Computed values

PBEsol+D3 run on Cs2SnCl2I2 (I4/mmm), (100) surface, 11.1 Å film finished: calculated bandgap energy = 2.06 eV; vs experimental value: bulk Cs2SnCl2I2 (I4/mmm): optical gap 2.62 eV (powder, diffuse reflectance)